| Formula | Symmetry | Theory | Result |
|---|---|---|---|
| orthorhombic La2CoO4 | - | r2SCAN | B_0 137 GPa |
| CsHg(NO3)Br2 | P63/mmc, #194 | r²SCAN+rVV10 | conduction-band density of states effective mass 1.14 m_e; hole density-of-states effective mass 30.04 m_e; minimum energy separation to the next conduction band for states near the CBM 0.17 eV; electron effective mass in the lightest direction 0.76 m_e; maximum directional electron effective mass 1.56 m_e; splitting between the spin-up and spin-down conduction band minima 0.00 eV |